According to ωB97M-V/SMD//B3LYP-D4 with no outer waters, the aqueous [Mn(C₆H₅O₂)(H₂O)₄]⁺ ion (octahedral, sextet, ligand bound by 1 phenolic O and 1 phenolic OH, protonated at coordinated phenolic O; ligand, in any protonation state: catecholate) has a WBI(Mn–O), ligand phenolic group of 0.26, a Wiberg bond order from Mn to the ligand's phenolic OH of 0.11, a lowest Mn–OH2 Wiberg bond index of 0.14 and a max Wiberg BO for Mn–aqua bonds of 0.15.